First-principles data

GGA-PBEsol run on triclinic LiCl2 in P-1, Cl_Li^{0} defect, Li-rich case, periodic cell with 24 atoms finished: E_form = 6.09 eV
OFR2 run on Sr2Cu4SnGe3 in P-4m2, neutral Sr vacancy, 30-atom cell, from the pure elements (remark: doubtful: it includes the strain energy of another functional's geometry) finished: E_form = 3.77 eV
r²SCAN run on PdF2-type CoF2 (remark: not the ground state; doubtful: the run may have ended in a false, metastable or unconverged electronic or spin state) finished: density of states within about 0.4 eV of the Fermi energy = 0.820 states/eV per atom
BLYP run on triclinic Cs2Al2P2O9 in P-1, V_Al^{0} defect, supercell size: 45 atoms (remark: doubtful: the moment doesn't fit the electron count, so bands are partly filled on this k-mesh) finished: cell spin magnetic moment = 2.276 Bohr magnetons, largest local magnetic moment (spin contribution) = 0.698 Bohr magnetons
HSE run on cubic HfIrCoIn in F-43m (remark: doubtful: it includes the strain energy of another functional's geometry) finished: ΔHf = -0.70 eV per atom
GGA-PBEsol run on MgZr3Co2 in P4/mmm, (101) surface, 11.8 Å film finished: density of states within about 0.2 eV of the Fermi energy = 1.119 states/eV per atom, spin polarisation of the electronic states near the Fermi level = -3.94 %, largest local magnetic moment (spin contribution) = 0.755 Bohr magnetons
HSE run on orthorhombic LaNi2In in Pmma, Pb_In defect, 1 in every 8 substituted finished: substitution energy E_sub = 0.19 eV
rev-vdW-DF2 run on cubic Y2O3 (remark: doubtful: it includes the strain energy of another functional's geometry) finished: ΔHf = -3.83 eV per atom [expt.: formation enthalpy = -1906 kJ/mol (298 K)]
MACE-MPA-0 (machine-learned potential) run on β-In2S3, Hg_In defect (site 2 of 3), 1 in every 16 substituted finished: substitution energy E_sub = 1.33 eV
HSE run on fergusonite LuNbO4 in C2/c, Br_O defect (4-fold site), 1 in every 16 substituted finished: length of lattice vector a = 7.177 Å, lattice parameter b = 10.99 Å, lattice constant c = 5.157 Å, mean distance between the dopant and the closest atom = 2.694 Å, volumetric strain based on volume per atom = 6.928 %
LDA run on monoclinic Hf2Ni2Zn3 in C2/m (remark: doubtful: it includes the strain energy of another functional's geometry) finished: ΔHf = -0.41 eV per atom
GGA-PBEsol run on trigonal ordered Si0.5Sn0.5(10-10) slab in P-3m1, H-terminated 3.7 Å slab finished: conduction band minimum below the vacuum level = 3.35 eV
GGA-PBEsol run on monoclinic La3Ru2Cu4(010) slab in C2/m, slab thickness = 4.2 Å finished: electron work function = 3.37 eV
mTASK run on tetragonal ordered Ta0.5Nb0.5SiP in P4mm, V_Si^{0} defect, supercell size: 24 atoms finished: density of states within about 0.4 eV of the Fermi energy = 0.265 states/eV per atom
r²SCAN run on cubic Li2RhGa in F-43m, Rh_Ga^{0} defect, 32-atom supercell, referenced to the pure elements (remark: doubtful) finished: E_form = 1.73 eV
LDA run on cubic LaScGa2(110) slab in Fm-3m, slab thickness = 7.5 Å finished: electron work function = 3.85 eV
r²SCAN run on GaAl3As2Sb2 in P-4m2, Sn substituting for Ga, 1 in 4 finished: calculated largest spacing between adjacent energy levels near the Fermi level = 1.011 eV, calculated E_LUMO − E_HOMO = 0.000 eV
r²SCAN run on HfSSe, Se_Hf^{0} defect (next to 2 S and 4 Se) in a sheet, supercell size: 36 atoms finished: ionization potential (IP) = 6.34 eV
r2SCAN+D3(BJ) run on CdI2 in P-3m1, In substituting for Cd (site 3 of 3), 1 in 12 finished: length of lattice vector a = 4.269 Å, lattice constant c = 27.68 Å, ⟨d⟩ from the doped site to its 6 NNs = 3.099 Å, volumetric strain based on volume per atom = 0.753 %
HSE run on orthorhombic FeSi2, Cu_Fe defect (site 2 of 2), 1 in every 8 substituted finished: calculated E_LUMO − E_HOMO = 0.000 eV
HSE run on rhombohedral SrLaAsSe in R3m, Bi_Se defect, 1 in every 7 substituted (remark: doubtful) finished: calculated largest spacing between adjacent energy levels near the Fermi level = 0.566 eV, cell spin magnetic moment = 1 Bohr magnetons
r²SCAN run on MgGa2Te4 in I-42m, (101) surface, 21.4 Å film finished: conduction band minimum below the vacuum level = 4.41 eV
r2SCAN+D3(BJ) run on monoclinic In7FeSe8 in Cm, pair in the far arrangement finished: cell spin magnetic moment = 8 Bohr magnetons, largest local magnetic moment (spin contribution) = 3.542 Bohr magnetons
SG4 run on orthorhombic Au8Ag3In2 in Cmmm, Al_In defect, 1 in every 4 substituted finished: density of states within about 0.4 eV of the Fermi energy = 0.319 states/eV per atom